Computed values

* CuNiSr₂ (space group R3m): r²SCAN+rVV10 exfoliation energy 47.4 meV/Å², exfoliation energy 179 meV/atom, layer states at Fermi level 0.66 per eV per atom, layer work function 2.84 eV, layer net moment 0.55 μB per formula unit
* andalusite (Al₂O₅Si), missing O atom, 4g (0.08, 0.14, 0), in the defect's most favourable growth limit: r²SCAN with HSE06 band edges (remark: further charges may be stable) formation energy with Fermi level in mid gap 1.58 eV
* chalcopyrite In₀.₅Al₀.₅As, missing As atom: DD-RSH-CAM (remark: further charges may be stable) transition level above valence band (+3/+1) 0.14 eV, transition level below conduction band (+3/+1) 1.65 eV, transition level above valence band (+1/-1) 1.34 eV, transition level below conduction band (+1/-1) 0.46 eV
* C2H9BKN (space group P21/c), H vacancy, site 4e at 0.1 0.54 0.23, in equilibrium with the phases into which the crystal would decompose: r²SCAN+rVV10 with HSE06 band edges (remark: further charges may be stable) formation energy with Fermi level in mid gap 1.45 eV
* rock-salt SrTe (100) surface, SrTe termination above SrTe: r²SCAN+rVV10 tensile surface stress averaged over directions 0.6 N/m
* ordered Hg₀.₂₅Cd₀.₇₅Se (space group Pmn2₁), missing Hg atom: HSE06 hybrid DFT (remark: further charges may be stable) transition level above valence band (+2/0) 0.43 eV, transition level below conduction band (+2/0) 0.70 eV, transition level above valence band (0/-2) 0.60 eV, transition level below conduction band (0/-2) 0.54 eV
* Zn4Te3Se (space group P-43m), N on Se's site: r²SCAN+rVV10 with HSE06 band edges transition level above valence band (0/-1) 0.08 eV, transition level below conduction band (0/-1) 2.00 eV
* ilmenite LiNbO₃, Mg substitutional on Li, at the defect's most favorable μ limit: r²SCAN with HSE06 band edges (remark: further charges may be stable) formation energy with Fermi level at valence band top (charge +1) -3.11 eV
* rhombohedral LiO₃Ta (space group R3c), Ti diffusing interstitially, charge state +4: r2SCAN meta-GGA migration barrier (in all three dimensions) 3.44 eV
* BLiO₂ (space group I4̄2d), Zn substitutional on Li, at the defect's most favorable μ limit: r²SCAN with HSE06 band edges (remark: further charges may be stable) formation energy with Fermi level at valence band top (charge +1) -3.11 eV, formation energy with Fermi level at valence band top (charge 0) 4.00 eV, formation energy with Fermi level at valence band top (charge -1) 10.92 eV
* Br₃Li₆N (space group Ibca), missing N atom, Wyckoff 8b, (x, y, z) = (0.25, 0.25, 0.25): r²SCAN with HSE06 band edges (remark: further charges may be stable) transition level above valence band (+3/+1) 1.07 eV, transition level below conduction band (+3/+1) 2.42 eV
* anti-K2NiF4-type As₂Ba₄O (101) surface, half a layer of BaO termination above Ba, from the bulk band edges: HSE06 hybrid DFT electron affinity 1.08 eV
* Sr2Fe3O3Se2 (space group Pbam), (100) surface, ending in O over Fe and SrSe, from the bulk band edges: HSE06 hybrid DFT electron affinity 1.78 eV
* cotunnite-type CaF₂, Cu at an interstitial site: r²SCAN with HSE06 band edges (remark: further charges may be stable) transition level above valence band (+2/+1) 3.52 eV, transition level below conduction band (+2/+1) 6.49 eV, transition level above valence band (+1/-1) 7.01 eV, transition level below conduction band (+1/-1) 3.00 eV
* chalcopyrite InGaP2 (space group I-42d), Sn on In's site, in the growth that favours it most: r²SCAN with HSE06 band edges (remark: further charges may be stable) formation energy with Fermi level at valence band top (charge +1) -0.78 eV, formation energy with Fermi level at valence band top (charge -1) 3.17 eV
* Na₂O₈P₂V (110) surface (space group P2₁/c), O termination above O and O, from the bulk band edges: HSE06 hybrid DFT electron affinity 4.25 eV
* MnPtSe₄ (space group C2/m): r²SCAN+rVV10 layer electron affinity 4.86 eV, layer thickness between outermost nuclei 2.76 Å, layer spacing in the crystal 5.54 Å, shortest contact between layers 3.51 Å
* HfNbCoSi2 (space group C2/m), (001) surface, ending in Hf over Co and, on the other side, ending in Si over Nb: r2SCAN meta-GGA mean surface energy 2.28 J/m², mean tensile surface stress averaged over directions 2.7 N/m
* ScC (space group Pnma), (001) surface, ending in Sc over 2 C, Sc and Sc: r2SCAN meta-GGA surface energy 2.00 J/m2
* CuZr (011) surface (space group P2₁/m), Cu termination above Zr: r2SCAN meta-GGA tensile surface stress averaged over directions 1.6 N/m
* AlV3O9 (space group C2/c), V vacancy, site 8f at 0.12 0.1 0.18: r²SCAN with HSE06 band edges (remark: further charges may be stable) zero phonon line (electron capture at charge 0) 2.22 eV, relaxation energy (electron capture at charge 0) 0.68 eV, mean phonon energy (electron capture at charge 0) 90 meV, classical barrier to nonradiative capture (electron capture at charge 0) 0.87 eV, emission peak if radiative (electron capture at charge 0) 1.54 eV, emission width at 300 K (electron capture at charge 0) 0.60 eV
* rock-salt PbSe (space group Fm3̄m), H at an interstitial site, at the defect's most favorable μ limit: r²SCAN+rVV10 with HSE06 band edges (remark: further charges may be stable) formation energy with Fermi level in mid gap 1.71 eV
* VSe (space group P63/mmc), (10-10) surface, ending in Se over 2 V: r2SCAN meta-GGA surface energy 0.99 J/m2
* IrNdSi (100) surface (space group P2₁3), Si termination above Nd: r2SCAN meta-GGA surface energy 1.61 J/m2
* CoF₁₂Ta₂ (space group P1̄): r²SCAN+U+rVV10 layer electron affinity 4.58 eV, layer net moment 3 μB per formula unit, layer thickness between outermost nuclei 7.50 Å, layer spacing in the crystal 8.31 Å, shortest contact between layers 2.78 Å
* Sr2YbReO6 (space group Fm-3m), (111) surface, ending in half a plane of Yb over SrO3: r2SCAN meta-GGA outer atoms move out from slab middle (Yb) -0.20 Å
* ordered Hg₀.₅Zn₀.₅S (space group Pmn2₁), Tm substitutional on Hg: HSE06 hybrid DFT (remark: 4f levels left out) transition level above valence band (+1/0) 1.48 eV, transition level below conduction band (+1/0) 0.01 eV
* sulvanite-type Cu₃TaTe₄, Mg substitutional on Cu: r²SCAN+rVV10 with HSE06 band edges unpaired electrons (charge +1) 0.00, unpaired electrons (charge 0) 1
* AgF₆NiZn (010) surface (space group C2/c), Zn termination above 2 F and NiF₂: r²SCAN+U outer atoms move out from slab middle (Zn) -0.24 Å
* MgCr2O4 (space group Cmcm), (131) surface, ending in half a plane of O over half a plane of MgO, half a plane of Cr2O, half a plane of MgO, half a plane of O and O, from the bulk band edges: HSE06 hybrid DFT ionization potential 5.61 eV
* chalcopyrite CuGaS₂, N substitutional on S: r²SCAN with HSE06 band edges (remark: further charges may be stable) unpaired electrons (charge 0) 1, unpaired electrons (charge -1) 0.00
* SnH2F4 (space group Cc): r²SCAN+rVV10 exfoliation energy without relaxing the layer 16.6 meV/Å², layer spacing in the crystal 5.10 Å, shortest contact between layers 2.75 Å